Calculated properties

gaseous CuCl(CNMe)⁻, doublet, anion of: chloro(methyl isocyanide)copper / ωB97X-D3(BJ) / Hirshfeld charge on the Cu atom: 0.15 e / Hirshfeld charge on the Cl atom: -0.56 e / Hirshfeld charge on the methyl isocyanide ligand: -0.59 e / Hirshfeld spin population on the Cu atom: 0.16 / Hirshfeld spin population on the Cl atom: 0.01 / Hirshfeld spin population on the methyl isocyanide ligand: 0.83
gaseous CuClBr⁻, singlet, anion of: bromochlorocopper / ωB97X-D3(BJ) / Hirshfeld charge on the Cu atom: 0.10 e / Hirshfeld charge on the Cl atom: -0.55 e / Hirshfeld charge on the Br atom: -0.55 e
gaseous Cu(nacnac)(CO)⁻, doublet, anion of: carbonyl(N,N'-dimethyl-2,4-pentanediiminato)copper / ωB97X-D3(BJ) (remark: more diffuse functions might bind the anion more; the ion is at best metastable) / Hirshfeld charge on the Cu atom: 0.25 e / Hirshfeld charge on the N,N'-dimethyl-2,4-pentanediiminato ligand: -0.63 e / Hirshfeld charge on the carbonyl ligand: -0.61 e / Hirshfeld spin population on the Cu atom: 0.20 / Hirshfeld spin population on the N,N'-dimethyl-2,4-pentanediiminato ligand: 0.06 / Hirshfeld spin population on the carbonyl ligand: 0.73
gaseous CuCl(NH3)⁺, doublet, cation of: amminechlorocopper / ωB97X-D3(BJ) / Hirshfeld charge on the Cu atom: 0.65 e / Hirshfeld charge on the Cl atom: 0.00 e / Hirshfeld charge on the ammine ligand: 0.34 e / Hirshfeld spin population on the Cu atom: 0.44 / Hirshfeld spin population on the Cl atom: 0.54 / Hirshfeld spin population on the ammine ligand: 0.01
gaseous CuS, name: copper monosulfide / ωB97X-D3(BJ) / Hirshfeld charge on the Cu atom: 0.36 e / Hirshfeld charge on the S atom: -0.36 e / Hirshfeld spin population on the Cu atom: 0.09 / Hirshfeld spin population on the S atom: 0.91
gaseous Cu(acac)2⁻, singlet, anion of: bis(acetylacetonato)copper / ωB97X-D3(BJ) / Hirshfeld charge on the Cu atom: 0.34 e / Hirshfeld charge on each acetylacetonato ligand: -0.67 e
gaseous CuCp2⁺, singlet, rearranged, cation of: bis(cyclopentadienyl)copper / ωB97X-D3(BJ) / Hirshfeld charge on the Cu atom: 0.52 e
gaseous Cu(PF3)⁻, singlet, anion of: (trifluorophosphine)copper / ωB97X-D3(BJ) / Hirshfeld charge on the Cu atom: -0.57 e / Hirshfeld charge on the trifluorophosphine ligand: -0.43 e
gaseous CuCl(NCMe), name: (acetonitrile)chlorocopper / ωB97X-D3(BJ) / Hirshfeld charge on the Cu atom: 0.31 e / Hirshfeld charge on the Cl atom: -0.47 e / Hirshfeld charge on the acetonitrile ligand: 0.17 e
gaseous CuCp⁺, doublet, cation of: (cyclopentadienyl)copper / ωB97X-D3(BJ) / Hirshfeld charge on the Cu atom: 0.71 e / Hirshfeld charge on the cyclopentadienyl ligand: 0.29 e / Hirshfeld spin population on the Cu atom: 0.21 / Hirshfeld spin population on the cyclopentadienyl ligand: 0.79
gaseous Cu(CNMe)⁻, singlet, in loosely held pieces, anion of: (methyl isocyanide)copper / ωB97X-D3(BJ) / Hirshfeld charge on the Cu atom: -0.84 e
gaseous Cu(acac)(NH3), name: (acetylacetonato)(ammine)copper / ωB97X-D3(BJ) / Hirshfeld charge on the Cu atom: 0.30 e / Hirshfeld charge on the acetylacetonato ligand: -0.49 e / Hirshfeld charge on the ammine ligand: 0.19 e
gaseous CuCp(PMe3), name: (cyclopentadienyl)(trimethylphosphine)copper / ωB97X-D3(BJ) / Hirshfeld charge on the Cu atom: 0.28 e / Hirshfeld charge on the cyclopentadienyl ligand: -0.45 e / Hirshfeld charge on the trimethylphosphine ligand: 0.17 e
gaseous CuCl(PMe3), name: chloro(trimethylphosphine)copper / ωB97X-D3(BJ) / Hirshfeld charge on the Cu atom: 0.21 e / Hirshfeld charge on the Cl atom: -0.48 e / Hirshfeld charge on the trimethylphosphine ligand: 0.27 e
gaseous Cu(NEt2)⁻, doublet, anion of: (diethylamido)copper / ωB97X-D3(BJ) / Hirshfeld charge on the Cu atom: -0.32 e / Hirshfeld charge on the diethylamido ligand: -0.68 e / Hirshfeld spin population on the Cu atom: 0.88 / Hirshfeld spin population on the diethylamido ligand: 0.12
gaseous Cu(CNMe), name: (methyl isocyanide)copper / ωB97X-D3(BJ) / Hirshfeld charge on the Cu atom: -0.12 e / Hirshfeld charge on the methyl isocyanide ligand: 0.12 e / Hirshfeld spin population on the Cu atom: 0.93 / Hirshfeld spin population on the methyl isocyanide ligand: 0.07